DFT results

When SiH2Cl* → SiH2* + Cl* on the Ni/Si-terminated NiSi(010) surface (lattice parameters b < a < c) is calculated with optB88-vdW//rev-vdW-DF2 (remark: not checked against measurements), the ΔE_r (each adsorbed species calculated separately) is -0.66 eV.
When the elementary step IrF6* + H* → IrF5* + HF* on Ir(211) is calculated with optB88-vdW//rev-vdW-DF2 (remark: this method puts whole depositions too far uphill), the ΔE_r (each adsorbed species calculated separately) is -0.68 eV.
When the reaction MoCl5 → MoCl4* + Cl* at a full inhibitor layer of C6H6 (bound by C6H6 → C6H5* + ½ H2; 2.7 per nm²) on clean (110) facet of W (1.48 nm² cell) is calculated with rev-vdW-DF2//r²SCAN+rVV10 (remark: not checked against measurements; the inhibitors move aside, over an unknown barrier), the reaction energy with the products still adsorbed, referenced to the separated reactants is -1.86 eV.
We ran rev-vdW-DF2 on the elementary step CH2CH* + * → CH2C* + H* on NiSi2(111) with Si termination (remark: not checked against measurements) and found that its ΔE_r (each adsorbed species calculated separately) is 0.57 eV.
We ran r²SCAN+rVV10 on the reaction [C2H5O]* + Hf(OtBu)4 → OtBu* + [C2H5O]Hf(OtBu)3 (Hf(OtBu)4 = tetrakis(tert-butoxo)hafnium) at a full inhibitor layer of ethanol (bound by EtOH → C2H5O* + ½ H2; 4.7 per nm²), less one molecule per cell, on clean (111) facet of Cu (1.48 nm² cell) (remark: not checked against measurements) and found that its reaction energy with the products still adsorbed, referenced to the separated reactants is -1.02 eV and its reaction energy between isolated reactants and isolated products is 0.03 eV.
When the reaction SiH4* → SiH3* + H* on Si-terminated Mo5Si3(110) is calculated with rev-vdW-DF2 (remark: not checked against measurements), the ΔE_r (each adsorbed species calculated separately) is -0.72 eV.
We ran RPBE//rev-vdW-DF2 on the step from cyclo[C(C(C)(CH2))CH(O)CHC(C)CHCH]* and O* (initial state) to cyclo[C(C(C)(CH2))CH(O)CC(C)CHCH]* and OH* (final state) on the Ru(0001) facet (remark: not checked against measurements) and found that its ΔE_r (each adsorbed species calculated separately) is 1.58 eV.
When CH3OH* → CH3* + OH* on Si-terminated RhSi(011) (MnP type, lattice parameters b < a < c) is calculated with optB88-vdW//rev-vdW-DF2 (remark: not checked against measurements), the ΔE_r (each adsorbed species calculated separately) is -1.76 eV.
We ran r²SCAN+rVV10//rev-vdW-DF2 on SiBr2Cl* → SiBrCl* + Br* on the Si-terminated (10-11) surface of hexagonal MoSi2 (remark: not checked against measurements; the surface itself rearranges) and found that its ΔE_r (each adsorbed species calculated separately) is -0.99 eV.
When the loss of one H atom from adsorbed BHF to the Pt(111) surface, leaving BF* and H* is calculated with rev-vdW-DF2 (remark: not checked against measurements), the ΔE_r (each adsorbed species calculated separately) is -1.42 eV.
When the reaction TiI4* + AlI2* → AlI3* + TiI3* on Al-terminated Al3Ti(110) is calculated with r²SCAN+rVV10//rev-vdW-DF2 (remark: this method puts whole depositions too far uphill; may include the slab's own magnetism), the ΔE_r (each adsorbed species calculated separately) is 0.00 eV.
When the reaction O-H* + MoOF4 → O-MoOF3* + HF on amorphous TiO2 with 4.1×10¹⁴ OH/cm² (1.46 nm² cell) is calculated with ωB97M-V//r²SCAN+rVV10 (remark: not checked against measurements; one patch of a glass that a learned potential made), the reaction energy with the products still adsorbed, referenced to the separated reactants is -0.90 eV, the reaction energy between isolated reactants and isolated products is -0.45 eV, the reaction energy from the separated reactants to the separated products, with the surface annealed is -0.56 eV and the desorption energy of the gaseous by-product is 0.45 eV.
When the reaction P-O + NH3 → P-NH2 + H-O of one molecule with one P-O bond in PSG with a cation fraction P/(P + Si) of 1/9 (model Si32P4O74) (at one 1.55 Å bond picked as typical, with the attacked P bonded to 4 O, and the leaving O to 1 P and 1 Si at an angle of 147° to the bond) is calculated with rev-vdW-DF2 on r²SCAN+rVV10 geometries (remark: the same calculation in r2SCAN+rVV10 missed its lab check on reaction energies; the glass is a bond-switching model), the net reaction energy E_rxn (reference: molecule in vacuum and empty glass matrix, negative values favorable) is 0.67 eV.
When the reaction O-H* + MoO2Cl2 → O-MoO2Cl* + HCl at a full inhibitor layer of acetylacetone (enol) (bound by Hacac + OH* → C5H7O2* + H2O; 3.0 per nm²), less one molecule per cell, on hydroxylated (-111) surface of monoclinic ZrO2, with 4.5 bridging OH groups per nm² (1.33 nm² cell) is calculated with r²SCAN+rVV10 (remark: not checked against measurements; the reference layer relaxed to a lower form), the reaction energy between isolated reactants and isolated products is -1.16 eV.
When the ligand transfer F* + Hhfac → hfac* + HF, which hands hfac to a top In atom (originally bonded to 6 F) on (01-12)-oriented InF3 surface (1.17 nm² cell) is calculated with r²SCAN+rVV10 (remark: not checked against measurements; the product has a lower form), the ΔE (separated reactants → separated products) is 0.44 eV and the product desorption energy is 1.21 eV.
We ran RPBE//rev-vdW-DF2 on *AlH2 → *AlH + *H on the Al/Sc-terminated Al3Sc(111) facet (remark: this method puts whole depositions too far uphill) and found that its ΔE_r (each adsorbed species calculated separately) is -0.10 eV.
We ran rev-vdW-DF2//r²SCAN+rVV10 on the etch step (*N)2(*NH)SiF + COF2(g) → (*N)2SiF2 + *NH(COF) (COF2 breaking the Si-N back bond (to *NH)) on β-Si3N4(0001) with surface densities of 6.0 NH2/nm² and 6.0 NH/nm² (1.50 nm² cell) (remark: not checked against measurements; other bonds change too) and found that its lowest reaction energy found among the sites, separated reactants to product is 0.77 eV.
When the reaction Ti(CH3CH(CH3)O)3(NH)* → Ti(CH3CH(CH3)O)3N* + H* on N/Ti-terminated TiN(100) is calculated with rev-vdW-DF2 (remark: this method puts whole depositions too far uphill), the ΔE_r (each adsorbed species calculated separately) is 0.98 eV.
When loss of a C atom from CH3NC* to the Al-terminated RuAl(100) surface, leaving CH3N* + C* is calculated with RPBE//rev-vdW-DF2 (remark: not checked against measurements), the ΔE_r (each adsorbed species calculated separately) is 0.46 eV.
When Si2H6* dissociation to 2 SiH3* on Mo(110) pre-covered with 7.1 F atoms/nm² (1.12 nm² cell) is calculated with r²SCAN+rVV10//rev-vdW-DF2 (remark: not checked against measurements; the layer rearranges into a higher form than its reference, and a lower one may exist; an adsorbate has partly split; an adsorbed state may be short-lived; it may split as it lands), the ΔE_r (each adsorbed species calculated separately) is -1.30 eV.
We ran r²SCAN+rVV10//rev-vdW-DF2 on the reaction Rh(C2H4)2(Cp)* + O* → Rh(cyclo[CCHCHCHCH])(C2H4)2* + OH* on Rh(111) (remark: this method puts whole depositions too far uphill; the slab's lower magnetic state isn't used) and found that its ΔE_r (each adsorbed species calculated separately) is -1.67 eV.
When the reaction CHCHCHCHCH* → CHCHCH* + C2H2* on Al/Rh-terminated RhAl(110) is calculated with optB88-vdW//rev-vdW-DF2 (remark: not checked against measurements), the ΔE_r (each adsorbed species calculated separately) is 0.08 eV.
When the reaction SiCl2(g) → SiCl2* (addition to dangling bonds; the Si atom bridges the two sites) at neighbouring atoms of two dimers in one row (bare Ge and bare Ge) on adsorbate-free Ge(001)-(2×1) (2.56 nm² cell) is calculated with r²SCAN+rVV10 (remark: not checked against measurements), the reaction energy relative to the separated reactants is -2.25 eV.
When the reaction Si-O + HCl → Si-Cl + H-O of one molecule with one Si-O bond in amorphous SiO2 (at one 1.61 Å bond picked as typical, with the attacked Si bonded to 4 O, and the leaving O to 2 Si at an angle of 158° to the bond) is calculated with r²SCAN on r²SCAN+rVV10 geometries (remark: the same calculation in r2SCAN+rVV10 missed its lab check on reaction energies; a learned potential made the glass), the net reaction energy E_rxn (reference: molecule in vacuum and empty glass matrix, negative values favorable) is 1.29 eV.